Relaxed structures from a DFT study of CH2CHCC adsorbed on Rh(100)

They can include metastable forms and reference structures, such as a clean host or a free molecule. Learned potentials proposed many of the starting structures, and made any amorphous part.

A slab (C4H3Rh80), relaxed in rev-vdW-DF2 with the first 48 atoms held:
87
Lattice="10.7803 0 0 0 10.7803 0 0 0 22.5" pbc="T T F"
Rh 0 0 6
Rh 2.695 0 6
Rh 5.39 0 6
Rh 8.085 0 6
Rh 0 2.695 6
Rh 2.695 2.695 6
Rh 5.39 2.695 6
Rh 8.085 2.695 6
Rh 0 5.39 6
Rh 2.695 5.39 6
Rh 5.39 5.39 6
Rh 8.085 5.39 6
Rh 0 8.085 6
Rh 2.695 8.085 6
Rh 5.39 8.085 6
Rh 8.085 8.085 6
Rh 1.347 1.347 7.906
Rh 4.043 1.347 7.906
Rh 6.738 1.347 7.906
Rh 9.433 1.347 7.906
Rh 1.347 4.043 7.906
Rh 4.043 4.043 7.906
Rh 6.738 4.043 7.906
Rh 9.433 4.043 7.906
Rh 1.347 6.738 7.906
Rh 4.043 6.738 7.906
Rh 6.738 6.738 7.906
Rh 9.433 6.738 7.906
Rh 1.347 9.433 7.906
Rh 4.043 9.433 7.906
Rh 6.738 9.433 7.906
Rh 9.433 9.433 7.906
Rh 0 0 9.811
Rh 2.695 0 9.811
Rh 5.39 0 9.811
Rh 8.085 0 9.811
Rh 0 2.695 9.811
Rh 2.695 2.695 9.811
Rh 5.39 2.695 9.811
Rh 8.085 2.695 9.811
Rh 0 5.39 9.811
Rh 2.695 5.39 9.811
Rh 5.39 5.39 9.811
Rh 8.085 5.39 9.811
Rh 0 8.085 9.811
Rh 2.695 8.085 9.811
Rh 5.39 8.085 9.811
Rh 8.085 8.085 9.811
Rh 4.039 1.348 11.731
Rh 6.739 1.346 11.732
Rh 9.432 1.349 11.726
Rh 1.347 1.351 11.743
Rh 1.344 4.033 11.75
Rh 4.023 4.05 11.736
Rh 6.734 4.045 11.712
Rh 9.433 4.042 11.736
Rh 1.348 6.73 11.735
Rh 4.042 6.739 11.728
Rh 6.753 6.745 11.72
Rh 9.434 6.741 11.723
Rh 1.346 9.437 11.726
Rh 4.04 9.431 11.727
Rh 6.74 9.434 11.736
Rh 9.429 9.433 11.73
Rh 5.386 8.083 13.546
Rh 5.385 10.749 13.545
Rh 8.091 0.001 13.556
Rh 10.773 0 13.553
Rh 5.356 2.595 13.63
Rh 2.704 2.713 13.641
Rh 10.766 2.684 13.558
Rh 2.669 5.419 13.564
Rh 10.764 5.402 13.553
Rh 5.367 5.461 13.628
Rh 2.689 8.098 13.551
Rh 8.091 8.089 13.555
Rh 10.779 8.087 13.553
Rh 2.688 10.778 13.558
Rh 8.087 2.695 13.659
Rh 8.09 5.402 13.652
C 6.954 4.064 14.616
C 5.652 4.096 15.095
C 3.258 3.463 15.568
H 2.998 4.546 15.624
C 4.691 3.202 15.654
H 2.628 2.874 16.247
H 5.039 2.415 16.334

A slab (C4H3Rh80), relaxed in rev-vdW-DF2 with the first 48 atoms held:
87
Lattice="10.7803 0 0 0 10.7803 0 0 0 22.5" pbc="T T F"
Rh 0 0 6
Rh 2.695 0 6
Rh 5.39 0 6
Rh 8.085 0 6
Rh 0 2.695 6
Rh 2.695 2.695 6
Rh 5.39 2.695 6
Rh 8.085 2.695 6
Rh 0 5.39 6
Rh 2.695 5.39 6
Rh 5.39 5.39 6
Rh 8.085 5.39 6
Rh 0 8.085 6
Rh 2.695 8.085 6
Rh 5.39 8.085 6
Rh 8.085 8.085 6
Rh 1.347 1.347 7.906
Rh 4.043 1.347 7.906
Rh 6.738 1.347 7.906
Rh 9.433 1.347 7.906
Rh 1.347 4.043 7.906
Rh 4.043 4.043 7.906
Rh 6.738 4.043 7.906
Rh 9.433 4.043 7.906
Rh 1.347 6.738 7.906
Rh 4.043 6.738 7.906
Rh 6.738 6.738 7.906
Rh 9.433 6.738 7.906
Rh 1.347 9.433 7.906
Rh 4.043 9.433 7.906
Rh 6.738 9.433 7.906
Rh 9.433 9.433 7.906
Rh 0 0 9.811
Rh 2.695 0 9.811
Rh 5.39 0 9.811
Rh 8.085 0 9.811
Rh 0 2.695 9.811
Rh 2.695 2.695 9.811
Rh 5.39 2.695 9.811
Rh 8.085 2.695 9.811
Rh 0 5.39 9.811
Rh 2.695 5.39 9.811
Rh 5.39 5.39 9.811
Rh 8.085 5.39 9.811
Rh 0 8.085 9.811
Rh 2.695 8.085 9.811
Rh 5.39 8.085 9.811
Rh 8.085 8.085 9.811
Rh 1.35 1.346 11.732
Rh 4.042 1.345 11.736
Rh 6.73 1.332 11.72
Rh 9.43 1.352 11.712
Rh 1.347 4.046 11.731
Rh 4.045 4.045 11.727
Rh 6.737 4.043 11.728
Rh 9.426 4.062 11.736
Rh 1.343 6.738 11.744
Rh 4.038 6.739 11.726
Rh 6.745 6.738 11.735
Rh 9.442 6.741 11.75
Rh 1.346 9.433 11.726
Rh 4.042 9.436 11.73
Rh 6.734 9.431 11.723
Rh 9.433 9.432 11.736
Rh 2.727 2.7 13.545
Rh 5.393 2.699 13.546
Rh 0.101 2.729 13.63
Rh 8.016 2.719 13.629
Rh 2.698 5.397 13.557
Rh 5.378 5.396 13.551
Rh 8.057 5.416 13.561
Rh 10.761 5.38 13.642
Rh 0.011 8.099 13.558
Rh 2.695 8.092 13.553
Rh 5.388 8.087 13.553
Rh 8.074 8.101 13.553
Rh 2.694 10.775 13.555
Rh 5.386 10.774 13.555
Rh -0.001 10.778 13.658
Rh 8.073 10.775 13.652
C 9.41 1.131 14.616
C 9.381 2.432 15.097
C 10.027 4.823 15.576
H 8.947 5.09 15.641
C 10.281 3.388 15.655
H 0.287 3.034 16.333
H 10.627 5.446 16.252

A slab (C4H3Rh80), relaxed in rev-vdW-DF2 with the first 48 atoms held:
87
Lattice="10.7803 0 0 0 10.7803 0 0 0 22.5" pbc="T T F"
Rh 0 0 6
Rh 2.695 0 6
Rh 5.39 0 6
Rh 8.085 0 6
Rh 0 2.695 6
Rh 2.695 2.695 6
Rh 5.39 2.695 6
Rh 8.085 2.695 6
Rh 0 5.39 6
Rh 2.695 5.39 6
Rh 5.39 5.39 6
Rh 8.085 5.39 6
Rh 0 8.085 6
Rh 2.695 8.085 6
Rh 5.39 8.085 6
Rh 8.085 8.085 6
Rh 1.347 1.347 7.906
Rh 4.043 1.347 7.906
Rh 6.738 1.347 7.906
Rh 9.433 1.347 7.906
Rh 1.347 4.043 7.906
Rh 4.043 4.043 7.906
Rh 6.738 4.043 7.906
Rh 9.433 4.043 7.906
Rh 1.347 6.738 7.906
Rh 4.043 6.738 7.906
Rh 6.738 6.738 7.906
Rh 9.433 6.738 7.906
Rh 1.347 9.433 7.906
Rh 4.043 9.433 7.906
Rh 6.738 9.433 7.906
Rh 9.433 9.433 7.906
Rh 0 0 9.811
Rh 2.695 0 9.811
Rh 5.39 0 9.811
Rh 8.085 0 9.811
Rh 0 2.695 9.811
Rh 2.695 2.695 9.811
Rh 5.39 2.695 9.811
Rh 8.085 2.695 9.811
Rh 0 5.39 9.811
Rh 2.695 5.39 9.811
Rh 5.39 5.39 9.811
Rh 8.085 5.39 9.811
Rh 0 8.085 9.811
Rh 2.695 8.085 9.811
Rh 5.39 8.085 9.811
Rh 8.085 8.085 9.811
Rh 1.348 1.345 11.725
Rh 4.042 1.343 11.718
Rh 6.739 1.345 11.726
Rh 9.44 1.355 11.71
Rh 1.344 4.042 11.72
Rh 4.04 4.039 11.721
Rh 6.737 4.04 11.728
Rh 9.431 4.043 11.725
Rh 1.341 6.739 11.726
Rh 4.046 6.749 11.746
Rh 6.73 6.729 11.75
Rh 9.418 6.743 11.734
Rh 1.348 9.433 11.735
Rh 4.042 9.429 11.75
Rh 6.728 9.412 11.733
Rh 9.432 9.445 11.727
Rh 0.002 2.695 13.549
Rh 2.695 2.69 13.547
Rh 5.38 2.684 13.544
Rh 8.096 2.7 13.547
Rh 5.38 5.335 13.541
Rh 2.684 5.377 13.548
Rh 10.764 8.083 13.547
Rh 0.008 0.012 13.551
Rh 2.696 0.013 13.553
Rh 8.124 0.042 13.644
Rh 8.093 5.372 13.552
Rh 10.778 5.387 13.55
Rh 2.634 8.081 13.553
Rh 5.394 0.003 13.656
Rh 8.139 8.053 13.665
Rh 5.249 7.974 13.82
C 6.798 9.779 14.624
C 6.861 8.498 15.156
C 5.912 7.668 15.837
C 4.568 8.131 15.925
H 6.204 6.663 16.15
H 4.367 9.194 16.07
H 3.807 7.444 16.299
